DFT results

According to r2SCAN+rVV10, monoclinic SSi2 (P21/m) has a cell volume per atom of 21 Å^3/atom.
At the PBEsol level, Au substituting for Rh (14-fold site) in Sc3RhPt3 (R-3) (1 in 4) shows a substitutional energy of -0.2 eV.
At the HSE06 level, a (001)-oriented surface of tetragonal Ag4CaP2 (P42/mnm) (8.2 Å thick layer) shows a DOS within ~0.2 eV of EF of 0.247 states/eV per atom.
At the HSE12 level, a (010)-oriented surface of monoclinic Se3Ta2 (P21/m) (10.1 Å thick layer) shows a calculated Eg of 0.7 eV.
According to HISS, the (100) surface of TbAgTe2 (P-421m) (6.9 Å film) (remark: not the ground state) has an ionization potential (IP) of 6.0 eV.
At the HSE06 level, a (010)-oriented surface of orthorhombic AsBiCa2Cd (Cmc21) (8.1 Å thick layer) shows a calculated Eg of 1.1 eV.
According to HSEsol, a sheet of In2Si2Te5S (remark: doubtful) has an ionization potential (IP) of 5.8 eV.
At the r2SCAN level, the (110) surface of TaNbMoMn (F-43m) (6.6 Å film) shows a surface energy per unit area of 2.5 J/m².